At the r2SCAN level, Sc2MgO (R3m) shows a states at the Fermi level per eV per atom of its element (Sc 3d) of 0.72 and a states at the Fermi level per eV per atom of its element (O 2p) of 0.060.
According to r2SCAN+U, MgNiRhO4 (Imma) has a states at the Fermi level per eV per atom of its element (Ni 3d) of 0.17, a states at the Fermi level per eV per atom of its element (Rh 4d) of 1.53 and a states at the Fermi level per eV per atom of its element (O 2p) of 0.28.